Simulation summary

With DFT (r2SCAN), we obtain for Zn3WN4 [I-42m] (-2% biaxial strain in the (100) plane) a c-axis lattice parameter of 8.946 angstrom, a D_calc of 7.551 g/cm³, an average distance from each atom to its closest neighbor of 1.929 angstrom, a shortest N nearest-neighbour distance of 1.874 angstrom, a distance from N to its farthest first-shell neighbor of 2.038 angstrom and an out-of-plane strain ε_⊥ for the (100) orientation of 2.328 %. With DFT (r2SCAN), we obtain for the hafnium lead oxide HfPb2O6 [P-31m] a static relative permittivity of 21.2. With MS-PBEl, we obtain for the Pd-Ag-Au-In compound Pd6AgAu3In2 [Cm] a volume of 16.2 Å3/atom. With HSE03+SOC, we obtain for the Sc-Pd-Cd-Zn compound ScPdCdZn [F-43m] a volume of 17.6 Å3/atom. Calculations on TiV2Ir [P42/mmc] with DFT (PBEsol) yield a volume of 13.8 Å3/atom. With DFT (r2SCAN), we obtain for the Ba-Al compound BaAl3 [Pmmm] a volume of 23.8 Å3/atom. With PET-MAD-S 1.6 (machine-learned potential), we obtain for ScLiGa2 [R-3m] a bulk modulus K of 63 GPa. With DFT (r2SCAN), we obtain for the Nb-V-Ru compound Nb4VRu [P4/mmm] a ρ_0 × λ (∥ c) of 13.05 10⁻¹⁶ Ω m². Calculations on arsenopyrite-type IrN2 (+1.5% [100] uniaxial strain) with DFT (PBEsol) yield a volume of 9.1 Å3/atom. With DFT (PBEsol), we obtain for A15 AuV3 (+2.4% equibiaxial strain in (001), other strain components zero) an energy difference ΔE with respect to the unstrained lattice of 23.48 meV/atom and an average in-plane stress (tensile positive) of 10.59 GPa. With DFT (PBEsol), we obtain for AuAgBi4 [P4/mmm] a D_calc of 11.22 g/cm³, an average distance from each atom to its closest neighbor of 3.012 angstrom, a unit cell dimension a of 4.930 angstrom, a c-axis lattice parameter of 6.946 angstrom and a mean bond length between the Bi site and its 10 nearest neighbours of 3.295 angstrom. Calculations on InAlS2 [Pnma] with DFT (PBEsol) (remark: without LO-TO splitting) yield a highest Γ-point phonon frequency of 549 cm-1. Calculations on Fr2BaSrF6 [Fm-3m] (-1% biaxial strain in the (111) plane) with r²SCAN+D3(BJ) yield an energy difference ΔE with respect to the unstrained lattice of 0.673 meV/atom and an average in-plane stress (tensile positive) of -0.461 GPa. With SevenNet-l3i5+D3(BJ) (machine-learned potential), we obtain for BrCsI3OTa [P1] a lowest optical phonon frequency at Γ (imaginary shown as negative) of 27.44 cm-1. Calculations on Cs3AuBr2 [I4/mmm] (on the lattice of Cs3AuI2) with DFT (r2SCAN) yield an average distance from each atom to its closest neighbor of 3.803 angstrom and a mean bond length between the Br site and its 6 nearest neighbours of 3.821 angstrom. Calculations on BaCaAuSb [F-43m] with PBEsol0 yield a calculated min. direct gap of 1.743 eV. Calculations on BaNiO2S2Sr2 [P1] with vdW-DF-cx (remark: doubtful: it includes the strain energy of another functional's geometry) yield a formation energy per atom of -2.05 eV atom⁻¹. Calculations on GeSbScTe4 [R3m] ((0001)-plane biaxial strain: +3%) with rVV10 yield a lowest optical phonon frequency at Γ (imaginary shown as negative) of 32.96 cm-1. With hybrid DFT (HSE06), we obtain for BiIn2S6Sb [Pmn21] a lowest optical phonon frequency at Γ (imaginary shown as negative) of 19.48 cm-1. With PET-OMAD-S (machine-learned potential), we obtain for the Lu-Mo compound LuMo5 [P4/mmm] (+1% [100] uniaxial strain) a lowest optical phonon frequency at Γ (imaginary shown as negative) of 74.68 cm-1. With DFT (r2SCAN), we obtain for the V-Fe compound V2Fe [P-3m1] (P = 7.5 GPa) a (V − V_0)/V_0 of -2.928 %. Calculations on the potassium indium chloride K3InCl6 [R-3] with DFT (PBEsol) yield a Voigt–Reuss–Hill shear modulus of 6.16 GPa, a Hill-averaged Young's modulus of 16.46 GPa, an elastic stiffness constant C11 of 30.00 GPa, an elastic stiffness constant C12 of 15.76 GPa, an elastic stiffness constant C13 of 10.75 GPa and an elastic stiffness constant C33 of 20.81 GPa. With DFT (PBEsol), we obtain for the beryllium zinc sulfide BeZnS2 [Cm] a formation energy per atom of -0.95 eV atom⁻¹. With PET-MAD-S 1.6 (machine-learned potential), we obtain for the Ta-V-Mo compound TaV2Mo3 [Cmmm] a volume of 15.3 Å3/atom.